Simulation summary

1. Si3GeSn2 [P3m1]: LDA (remark: doubtful: it includes the strain energy of another functional's geometry) formation energy 0.1 eV per atom
2. CuGaSSe [P3m1, no. 156], As substituting for S, 11.1% As doping: PBEsol unit-cell parameter a 3.853 Å, c-axis lattice parameter 6.371 Å, mean distance between the dopant and its 4 nearest neighbours 2.422 Å, lattice volume change on a per-atom basis 0.097 %
3. ordered LuTa0.5Nb0.5O4 [P2, no. 3], N substituting for O (site 1 of 4), substituted fraction x = 1/16: BLYP (remark: doubtful: it includes the strain energy of another functional's geometry) substitution energy 4.9 eV
4. As2Ga3P [P3m1, no. 156], Be substituting for Ga (next to 3 As and 1 P), substituted fraction x = 1/12: PBE substitution energy 0.6 eV
5. GaSbTe3 [R3m, no. 160]: PBE+D3(BJ) DOS near EF (about ±0.2 eV) 0.326 states/eV per atom
6. C3Si2Sn [Imm2, no. 44], two-dimensional (2D) nanosheet, layer count 1: rev-vdW-DF2 (remark: doubtful) cleaving energy 0.3 J m-2
7. In3Se2S [Cm]: PBE+D3(BJ) unit-cell parameter a 19.98 Å, lattice constant b 3.973 Å, c-axis lattice parameter 9.435 Å, density 5.269 g cm⁻³, average distance from each atom to its closest neighbor 2.593 Å, lattice parameter β (conventional cell) 115.9 °
8. intermetallic IrCuAl4 [I422, no. 97], (100) facet, film thickness 9.0 Å: PBE E_vac − EF 4.1 eV
9. Pb3S2Se [I4/mmm, no. 139]: PBEsol (remark: without LO-TO splitting) maximum zone-center phonon frequency (no LO-TO splitting) 184 1/cm
10. intermetallic Au3In, (100) thin film, ~7 Å thick, outermost Au replaced by Cd: LDA (remark: doubtful) DOS near EF (about ±0.2 eV) 0.258 states/eV per atom
11. Heusler TiCo2Sn [Fm-3m], (110) surface, 6.4 Å film: r2SCAN (remark: doubtful) computed electronic band gap 0.0 eV
12. chalcopyrite CdSnP2 [I-42d]: r2SCAN highest Γ-point phonon frequency of the simulation cell 345.1 1/cm
13. Te2S [C2], P substituting for Te, 1 in 16: PBE+D3(BJ) (remark: doubtful: it includes the strain energy of another functional's geometry) substitution energy 0.4 eV
14. ZrTi2 [P6/mmm], (10-10) surface, 12.1 Å film: PBEsol average distance from each atom to its closest neighbor 2.726 Å, film thickness t from the outermost nuclear positions 10.56 Å, closest atom–atom distance 2.573 Å
15. intermetallic RuIr6 [C2/m, no. 12], (100) facet, film thickness 12.7 Å: PBE E_vac − EF 5.1 eV
16. AlAsIn2P2 [P3m1, no. 156], (11-20) facet, film thickness 4.2 Å: HSEsol computed electronic band gap 2.6 eV